DFT results

DFT (PBEsol) gives S substituting for N (next to 3 Hf and 3 Zr) in Hf2Zr2VN5 (space group R-3m) (1 in 20) (remark: doubtful: the cells may differ in a second way, such as a distortion that only some of them made, so their differences needn't come from the stated change) a mean density of states in a window of roughly ±0.4 eV centred on E_F of 0.409 states/eV per atom.
HSE06 hybrid DFT predicts that a neutral Hf self-interstitial (Hf_{i}) in Ba3Hf2VO9 (space group P-3m1) (30-site supercell) (remark: doubtful) has a mean density of states in a window of roughly ±0.4 eV centred on E_F of 0.024 states/eV per atom.
DFT (PBEsol) predicts that V2CoNi2Si4 (space group I4mm) (remark: without LO-TO splitting) has a highest phonon wavenumber at q = 0 (without LO–TO splitting) of 385 cm-1.
PBEsol+DMFT predicts that the (10-11) surface of V2WMo2 (space group R-3m) (3.6 Å film) has a theoretical energy band gap of 0.0 eV.
MACE-MPA-0 (machine-learned potential) predicts that a neutral missing Ag atom (V_{Ag}) (8-fold site) in Sr7Pd2Ag2 (space group Imm2) (33-atom simulation cell, with respect to the elemental phases) has an energy of formation of 0.8 eV.
r2SCAN meta-GGA predicts that an As dopant on a Pb site (As_{Pb}) in Ag5Pb2O6 (space group P-31m) (with 25% arsenic) has a unit-cell edge length a of 5.975 Å, a length of lattice vector c of 6.214 Å, an average distance from the dopant site to its 6 nearest neighbors of 1.868 Å and a lattice volume change on a per-atom basis of -3.354 %.
r2SCAN meta-GGA predicts that Ta5Co (space group Cmmm) has a cell volume per atom of 17 Å³ per atom.
r2SCAN meta-GGA predicts that a (001) thin film of chromium tetraphosphide (~11 Å thick, outermost P replaced by As) (remark: doubtful) has a work function φ of 4.9 eV.
PET-MAD-S 1.6 (machine-learned potential) predicts that Hf4RuRh3 (space group I4/mmm) has a cell volume per atom of 17 Å³ per atom.
HSE06 hybrid DFT predicts that the (110) surface of RbKS (space group Pnma) (10.6 Å film) has a theoretical E_g^dir of 2.400 eV.
HSE06 hybrid DFT predicts that the iridium monoboride (100) surface (space group P4/nmm) (8.5-Å-thick slab) has a work function φ of 5.2 eV.
HSE06 hybrid DFT predicts that a (100) thin film of RuRh8 (t_film ≈ 8 Å, surface ∥ parent {110}_cubic) has a work function φ of 4.3 eV.
DFT (PBEsol) predicts that a Re dopant on a Nb site (Re_{Nb}) in cubic double perovskite strontium aluminum niobate (1/4 substitution) (remark: doubtful: two programs disagree under PBEsol) has a largest atomic spin magnetic moment of 0.827 μ_B.
mBEEF predicts that a neutral missing Hf atom (V_{Hf}) (site 1 of 2) in Hf4CuGaC2 (space group P-6m2) (32-site supercell) has a mean density of states in a window of roughly ±0.4 eV centred on E_F of 0.543 states/eV per atom.
PET-OMat-S (machine-learned potential) predicts that MgTaGe (space group P4/nmm) has a ΔH_f of -0.2 eV/atom.
r2SCAN+D3(BJ) predicts that a neutral missing Cu atom (V_{Cu}) (site 1 of 4) in Cu9Al2Ge (space group P4/mmm) (48-site supercell) has a mean density of states in a window of roughly ±0.4 eV centred on E_F of 0.281 states/eV per atom.